First-principles data

compound; system; functional; remark; forward activation barrier from the adsorbed reactant [eV]
fragmentation of Ru(0001)-bound BH2OC(CF3)(CHC(CF3)(O)) into BH2 and hexafluoroacetylacetonate (hfac) adsorbates; hfac: hexafluoroacetylacetonate; r2SCAN+rVV10//rev-vdW-DF2; "the same calculation in rev-vdW-DF2 missed its lab check; a lower, chelated state may have been missed"; 0.74
the reaction Ir(CH2CHCH2)(CO)3* → Ir(CH2CHCH)(CO)3* + H* on Ir(111) precovered with 5.6 NH per nm²; 1.61 nm² cell; optB88-vdW//rev-vdW-DF2; "the same calculation in rev-vdW-DF2 missed its lab check on clean surfaces' barriers; a bond is so stretched that an adsorbate may be little more than its pieces; a ligand is bound by another atom than usual; the layer rearranges into a higher form than its reference, and a lower one may exist; an adsorbed state may be short-lived; the layer has a lower arrangement that the search missed; the barrier may be far too high, as the path may not begin at the reactant's lowest pose; the search may have missed a lower arrangement of the layer"; 0.81
reaction Rh(acac)(cod)* → Rh(CH3C(O)CHC(CH2)O)(cod)* + H* on Rh(111) precovered with 11.4 Al per nm²; 1.57 nm² cell, acac: acetylacetonate, cod: 1,5-cyclooctadiene; RPBE//rev-vdW-DF2; "a bond is so stretched that an adsorbate may be little more than its pieces; the layer has a lower arrangement that the search missed; the surface itself rearranges; the search may have missed a lower arrangement of the layer"; 1.47